Formula, System, Method, Remark, Result
Rh(C2H4)2/Rh(100), -, rev-vdW-DF2, -, adsorbate net charge from Bader charge analysis -0.08 e; ΔΦ upon adsorption (1 adsorbate per 1.16 nm²) -0.79 eV; highest harmonic vibrational frequency of the adsorbate 3089 cm^-1
CHCHCCHCCH/Ir(100), -, rev-vdW-DF2, -, adsorbate net charge from Bader charge analysis -0.80 e; ΔΦ upon adsorption (1 adsorbate per 1.19 nm²) -0.79 eV; highest harmonic vibrational frequency of the adsorbate 3004 cm^-1
C2H5 on Br-precovered Mo(110) (5.3 Br/nm²), 1.12 nm² cell, rev-vdW-DF2, "the layer rearranges into a higher form than its reference, and a lower one may exist", adsorbate net charge from Bader charge analysis -0.46 e; ΔWF on adsorption -0.29 eV; highest harmonic vibrational frequency of the adsorbate 3029 cm^-1
atomic H adsorbed on Si-terminated CoSi2(111) precovered with 0.7 iPr-dad per nm², "1.49 nm² cell, iPr-dad: 1,4-diisopropyl-1,4-diazabutadiene", rev-vdW-DF2, -, adsorbate net charge from Bader charge analysis -0.39 e; ΔWF on adsorption -0.04 eV; highest harmonic vibrational frequency of the adsorbate 1516 cm^-1
CH3CH2O on CH2CHCHCH2-precovered Ru(0001) (2.0 CH2CHCHCH2/nm²), 1.02 nm² cell, rev-vdW-DF2, -, adsorbate net charge from Bader charge analysis -0.53 e; ΔWF on adsorption -0.32 eV; highest harmonic vibrational frequency of the adsorbate 3005 cm^-1